Zn₃Te₂Se (No. 9), Se(Zn) center, Wyckoff site 4a, x = 0.03, y = 0.42, z = 0.02 by r²SCAN+rVV10 with HSE06 band edges (remark: further charges may be stable) => transition level above valence band (+2/+1) 0.02 eV, transition level below conduction band (+2/+1) 2.20 eV, transition level above valence band (+1/0) 0.40 eV, transition level below conduction band (+1/0) 1.83 eV, transition level above valence band (0/-2) 1.33 eV, transition level below conduction band (0/-2) 0.90 eV
ErCu₄Al₈ intermetallic (No. 139), isolated Mn solute atom by r2SCAN meta-GGA (remark: it replaces Cu; 4f moments left out) => heat of solution at saturation 0.06 eV, change of volume 0.9 Å³ per solute atom, solute moment 2.3 μB
anatase titanium dioxide (No. 141), Auᵢ center by HSE06 hybrid DFT => transition level above valence band (+3/+1) 2.52 eV, transition level below conduction band (+3/+1) 1.14 eV
lanthanum yttrium oxide (La₃YO₆) (No. 206), La diffusing interstitially, ion charge: 3, path: the easiest by r²SCAN on a learned potential's paths => migration barrier 1.06 eV
gadolinium copper oxide (GdCuO₂) (No. 194), (101̄2)-oriented surface, top layer half a layer of O, then half a layer of O and CuO by r2SCAN meta-GGA => moment within spheres of topmost atoms (Gd) 6.79 μB
BiAgP₂S₆ (No. 2), As(S) center, 2i site at (0.32, 0.3, 0.03) by HSE06 hybrid DFT => transition level above valence band (+1/-1) 0.73 eV, transition level below conduction band (+1/-1) 1.18 eV
Rb2Li14Pb3O14 (Immm), N on O's site, site 8l at 0 0.19 0.37 by DD-RSH-CAM (remark: further charges may be stable) => transition level above valence band (0/-1) 3.22 eV, transition level below conduction band (0/-1) 1.79 eV
cubic diamond (carbon), Crᵢ center by DD-RSH-CAM => transition level above valence band (+2/+1) 0.46 eV, transition level below conduction band (+2/+1) 5.11 eV, transition level above valence band (+1/0) 1.63 eV, transition level below conduction band (+1/0) 3.95 eV, transition level above valence band (0/-1) 3.89 eV, transition level below conduction band (0/-1) 1.69 eV
Fe₂BaOS₂ (No. 59), neutral V(O) center, O-rich conditions by r2SCAN meta-GGA => formation energy 4.99 eV
Cd4Se3S (Pmn21), N on S's site by r²SCAN+rVV10 with HSE06 band edges (remark: further charges may be stable) => unpaired electrons (charge 0) 1, unpaired electrons (charge -1) 0.00
2H-MoS2 (P63/mmc), Mo on S's site by HSE06 hybrid DFT (remark: The perfect crystal gains by a distortion that a defect or a carrier set off in another calculation, so it is probably unstable at 0 K, and these numbers are for the undistorted form) => transition level above valence band (+1/0) 0.39 eV, transition level below conduction band (+1/0) 0.95 eV
Ti4C3O (R-3m), (01-18) surface, ending in Ti4C3O over Ti4C3O by r2SCAN meta-GGA => tensile surface stress averaged over directions 3.6 N/m